First-principles data

wurtzite AlN (P63mc), O on N's site next to O on N's site, charge -1, spin 1/2, about C1 symmetry, nucleus: Al with 1 O at 1.91 Å and 3 N at 1.93 to 1.98 Å, with the most spin / DD-PBE0 on HSE06 geometries (remark: this charge is never the stable one) / ²⁷Al C_Q -2.66 MHz / Voronoi spin population of the atom 0.187 electrons